First-principles data

zinc selenide (ZnSe), As_{Se} defect, charge -1, atom: Se with 4 Zn at 2.43 to 2.49 Å, 4.0 Å from the defect
functional: r2SCAN ΔSCF
remark: such values missed their lab check, which had only other elements
ΔE_B(Se 3d) relative to the perfect crystal: -0.41 eV
initial-state Se 3d binding-energy shift with respect to the pristine crystal: -0.39 eV
final-state term of the Se 3d CLS (referenced to the defect-free bulk): -0.02 eV